| formula | symmetry | case | theory | remark | E_vac − E_CBM [eV] | experiment |
|---|---|---|---|---|---|---|
| GeSiO4 | I41md | (110) surface, 8.6 Å film | r2SCAN | - | 5.36 | - |
| CoNiBr4 | C2/m | sheet, 2 layers | HSE06 | - | 4.56 | - |
| ordered Si0.5Ge0.25Sn0.25 (11-20) | R3m, No. 160 | 8.1 Å film, hydrogen-capped | r2SCAN | - | 3.38 | - |
| ZrSnS4 | P2/m, No. 10 | 2D sheet, 2 layers | PBE+D3(BJ) | - | 6.33 | - |
| Ga3As2Sb (11-20) | P3m1, No. 156 | 6.2 Å film | HSE06 | - | 4.55 | - |
| B3 magnesium selenide (110) | - | 8.4 Å film | PBEsol | - | 3.54 | - |
| ordered PbS0.5Se0.5 (11-20) | R-3m, No. 166 | 10.6 Å film | revPBE | - | 4.15 | - |
| Hf3Zr2S10 | C2/m | sheet, 1 layer | PBE+D3(BJ) | - | 5.22 | - |
| C | Fd-3m | (111) surface, 18.6 Å film, hydrogen-capped | HSE06@PBE | - | 0.71 | - |
| chalcopyrite AgGaS2 | I-42d | (110) surface, 14.0 Å film | r²SCAN+D4 | - | 4.17 | - |
| rhombohedral YOF | R-3m | (0001) surface, 6.3 Å film | LDA | - | 2.01 | - |
| β-GaSe | P63/mmc | sheet, 4 layers | LAK | - | 3.73 | GaSe (phase not stated): electron affinity = 3.35 eV |
| cesium iodide | - | film, in (110) orientation,, about 11 Å thick, with Tl for the outermost Cs | AM05 | - | 2.76 | - |
| In3GaP2As2 (010) | Cm, No. 8 | 6.2 Å film | MS2 | - | 4.70 | - |
| InAlPSb (11-20) | P3m1, No. 156 | 8.5 Å film | WC | - | 4.04 | - |
| ScLuO3 (001) | C2/m, No. 12 | 17.6 Å film | PW91 | - | 2.37 | - |
| antimony tribromide | C2/m, No. 12 | 2D sheet, 1 layer | PBEsol+D3(BJ) | - | 4.29 | - |
| In5P2AsSb2 (010) | Cm, No. 8 | 6.5 Å film | PBEsol | - | 4.57 | - |
| thortveitite-type cadmium pyrovanadate (110) | - | 5.5 Å film | r2SCAN | - | 4.65 | - |
| wurtzite zinc sulfide (11-20) | P6_3mc, No. 186 | 7.7 Å film | PBE | - | 3.58 | ZnS (phase not stated): electron affinity = 3.9 eV (300 K) |
| silver indium sulfide (010) | Pna2_1, No. 33 | 8.2 Å film | PBEsol | - | 4.62 | - |
| Sb2SeTe2 | R-3m, No. 166 | 2D sheet, 1 layer | HSEsol | doubtful | 4.08 | - |
| ordered MoS1.5Se0.5 | P2_1/m, No. 11 | 2D sheet, 2 layers | r²SCAN+rVV10 | - | 4.52 | - |
| HfZrSeS5 | Pm, No. 6 | 2D sheet, 2 layers | PBE+D3(BJ) | doubtful | 4.90 | - |